When orthorhombic MgNiSiO4 (Imma, No. 74) (ion: Mg, by: vacancy, directions: 1) is calculated with a search for hops corrected in HSE06 (with a learned potential, which alone relaxed some or all structures), the Mg vacancy migration barrier along the lowest-energy path (HSE06) is 0.73 eV.